Simulation summary

crystal	space group	case	theory	result
FePd	R-3m	-2% isotropic strain within the (10-10) plane	MEAM (force field)	energy relative to the unstrained cell 8.248 meV/atom; mean in-plane stress, positive in tension -4.991 GPa
α-quartz SiO<sub>2</sub>	-	-0.5% isotropic strain within the (0001) plane	Tersoff (force field)	energy relative to the unstrained cell 0.227 meV/atom; mean in-plane stress, positive in tension -0.531 GPa
wurtzite GaP	-	-2% isotropic strain within the (10-10) plane	GFN1-xTB (tight binding)	energy relative to the unstrained cell 8.342 meV/atom; mean in-plane stress, positive in tension -3.049 GPa
Ba2LaCu3O7	Pmmm	-1.6% biaxial strain in the (001) plane	CHGNet 0.3.0 (machine-learned potential)	energy relative to the unstrained cell 4.677 meV/atom; mean in-plane stress, positive in tension -3.477 GPa
TaSi<sub>3</sub>C<sub>4</sub>	P3m1	ε = +1.6% along [11-20], all other strain components zero	PET-OMat-S (machine-learned potential)	energy relative to the unstrained cell 3.625 meV/atom; uniaxial stress, positive in tension 6.206 GPa
Hf2ZrTiO8	P-42m	+1.2% biaxial strain in the (001) plane	MACE-MPA-0 (machine-learned potential)	energy relative to the unstrained cell 4.196 meV/atom; mean in-plane stress, positive in tension 4.990 GPa
Li2AgAl3O6	C2/m	-0.8% biaxial strain in the (001) plane	PBE	energy relative to the unstrained cell 0.946 meV/atom; mean in-plane stress, positive in tension -1.798 GPa
cubic SrSnO3	Pm-3m	-1% uniaxial strain along [001]	rev-vdW-DF2	energy relative to the unstrained cell 1.073 meV/atom; uniaxial stress, positive in tension -2.485 GPa